Computed values

Compound & Symmetry & Method & Bulk modulus [GPa] \\
\hline
NaInCr$_2$O$_8$·2H$_2$O & C2/m, No. 12 & r2SCAN & 45 \\
SrLa8Co4 & I4/m & r2SCAN & 29 \\
Sc$_5$Pd$_9$Si$_7$ & P$\bar{6}$, No. 174 & r2SCAN & 150 \\
Y$_6$AlSb$_2$ & P$\bar{6}$2m, No. 189 & r2SCAN+rVV10 & 63 \\
LaPdGa2 & Cmmm & r2SCAN & 90 \\
Mg$_4$P$_6$N$_{12}$Se & I$\bar{4}$3m, No. 217 & r2SCAN & 152 \\
La$_2$CuGa$_7$ & P4mm, No. 99 & r2SCAN & 80 \\
C$_{12}$H$_{11}$N$_3$ & P2$_1$, No. 4 & r2SCAN+rVV10 & 13 \\